First-principles data

the gas-phase abstraction Rh(EtCp)(cod) + OH → Rh(cyclo[C(CH2CH2)CHCHCHCH])(cod) + H2O, cod: 1,5-cyclooctadiene | ωB97M-V//ωB97X-D3(BJ) (remark: this method missed its lab check on transition metals' reaction enthalpies) | heat of reaction ΔH at 298 K -66.2 kJ/mol | Gibbs free energy of reaction at 100 °C and 1 bar -72.7 kJ/mol | Gibbs free energy of reaction at 200 °C and 1 bar -74.7 kJ/mol | Gibbs free energy of reaction at 300 °C and 1 bar -76.8 kJ/mol | Gibbs free energy of reaction at 400 °C and 1 bar -79.0 kJ/mol
CrO$_{2}$Cl$_{2}$(g) + HN(CH$_{3}$)$_{2}$(g) → CrO$_{2}$(N(CH$_{3}$)$_{2}$)Cl(g) + HCl(g) | PBE0-D3(BJ)//ωB97X-D3(BJ) (remark: the same calculation in ωB97M-V missed its lab check on transition metals' reaction enthalpies) | heat of reaction ΔH at 298 K -27.1 kJ/mol
the gas-phase protolysis Pt(CH3)2(CO)2 + CH3OH → Pt(CH3O)(CH3)(CO)2 + CH4 | CCSD(T)//ωB97X-D3(BJ) (remark: the same calculation in ωB97M-V missed its lab check on transition metals' reaction enthalpies) | heat of reaction ΔH at 298 K -14.5 kJ/mol
bimolecular gas-phase exchange GeCl$_{4}$ + GeH$_{4}$ → GeHCl$_{3}$ + GeH$_{3}$Cl | PW6B95-D3(BJ)//ωB97X-D3(BJ) (remark: not checked against measurements) | heat of reaction ΔH at 298 K -7.7 kJ/mol
gas-phase reaction NbI$_{5}$ + H$_{2}$O$_{2}$ → Nb(OOH)I$_{4}$ + HI | CCSD(T)//ωB97X-D3(BJ) (remark: the same calculation in ωB97M-V missed its lab check on transition metals' reaction enthalpies) | heat of reaction ΔH at 298 K -30.5 kJ/mol
formation of Ti(SiHClI)I₃ from TiI₄ and SiHCl via gas-phase insertion | ωB97M-V//ωB97X-D3(BJ) (remark: this method missed its lab check on transition metals' reaction enthalpies) | heat of reaction ΔH at 298 K -127.8 kJ/mol | Gibbs free energy of reaction at 100 °C and 1 bar -70.6 kJ/mol | Gibbs free energy of reaction at 200 °C and 1 bar -54.4 kJ/mol | Gibbs free energy of reaction at 300 °C and 1 bar -38.1 kJ/mol | Gibbs free energy of reaction at 400 °C and 1 bar -21.9 kJ/mol
gas-phase reaction of VOCl₃ with (CH₃)₂NNH₂ giving VO(CH₃N(CH₃)NH)Cl₂ and HCl | ωB97M-V//ωB97X-D3(BJ) (remark: this method missed its lab check on transition metals' reaction enthalpies) | heat of reaction ΔH at 298 K -41.3 kJ/mol | Gibbs free energy of reaction at 100 °C and 1 bar -28.7 kJ/mol | Gibbs free energy of reaction at 200 °C and 1 bar -25.2 kJ/mol | Gibbs free energy of reaction at 300 °C and 1 bar -21.8 kJ/mol | Gibbs free energy of reaction at 400 °C and 1 bar -18.6 kJ/mol
gas-phase MoOCl$_{3}$ + CH$_{3}$CH(CH$_{3}$)OH ⟶ MoO(CH$_{3}$CH(CH$_{3}$)O)Cl$_{2}$ + HCl | PW6B95-D3(BJ)//ωB97X-D3(BJ) (remark: the same calculation in ωB97M-V missed its lab check on transition metals' reaction enthalpies) | heat of reaction ΔH at 298 K -9.7 kJ/mol